Simulation summary

Crystal & Case & Theory & Remark & log10 of the F jump frequency per second via the lowest-barrier path, q = -1, at 100 °C & log10 of the F jump frequency per second via the lowest-barrier path, q = -1, at 250 °C & log10 of the F jump frequency per second via the lowest-barrier path, q = -1, at 400 °C \\
\hline
F interstitial in amorphous InGaZnO$_4$ (cooling rate 270 K/ps) & averaged across sites & HISS + transition-state theory with r²SCAN prefactors & a learned potential made the glass; not checked against measurements; a lower hop is often missed; one hop doesn't show how mobile it is & -0.5 & 3.3 & 5.5 \\